DFT results

According to PBE+D3, rock-salt rubidium fluoride(001) surface (No. 225) (17.2 Å film) has an electron affinity of 0.81 eV.

At the PBE+D3(BJ) level, a sheet of Sb2S3 (antimony trisulfide) (No. 12) (1 layer) shows an electron affinity of 4.71 eV.

At the HSE06@PBE level, the (110) surface of 3C-SiC (F-43m) (9.3 Å film, hydrogen-capped) shows an electron affinity of 2.71 eV.

At the r2SCAN level, ordered Sn0.25Si0.75(010) surface (No. 42) (4.8 Å film, hydrogen-capped) shows an electron affinity of 3.84 eV.

At the HSEsol level, the (110) surface of ZnTe (F-43m) (13.1 Å film) shows an electron affinity of 3.44 eV. Experiment gives ZnTe (cubic, F-43m) an electron affinity of 3.5 eV.

According to PBE, the (11-20) surface of w-BN (P63mc) (5.1 Å film) has an electron affinity of 2.64 eV. When BN (cubic, F-43m) is measured, the electron affinity is -0.3 eV.

According to WC, a sheet of γ-GaSe (R3m) (1 layer) has an electron affinity of 3.71 eV. When GaSe (phase not stated) is measured, the electron affinity is 3.35 eV.

According to HSE06, the (001) facet of CaC2 (calcium carbide) (No. 139) (12.7 Å film) has an electron affinity of 3.99 eV.

At the HSE06@PBE level, wurtzite cadmium selenide(10-10) surface (11.4 Å film) shows an electron affinity of 4.42 eV. When CdSe (hexagonal, P63mc) is measured, the electron affinity is 4.95 eV.

According to PBE+rVV10L, a sheet of BiSbTe3 (No. 160) (1 layer) has an electron affinity of 4.31 eV.

According to LDA, a sheet of ordered WSe1.5S0.5 (remark: doubtful) has an electron affinity of 3.66 eV.

According to RPBE, the (11-20) facet of MgGeN2 (magnesium germanium nitride) (No. 156) (6.4 Å film) has an electron affinity of 3.56 eV.

At the PBEsol level, the (11-20) surface of CdZnSeTe (P3m1) (8.6 Å film) shows an electron affinity of 3.89 eV.

According to PBE, ClI2Na3(11-20) surface (No. 164) (8.8 Å film) has an electron affinity of 2.41 eV.

At the PBEsol level, the (100) facet of KAlF4 (potassium tetrafluoroaluminate) (No. 119) (7.3 Å film) shows an electron affinity of 2.51 eV.

According to PBEsol, S4SnTi(110) surface (No. 74) (10.2 Å film) has an electron affinity of 5.60 eV.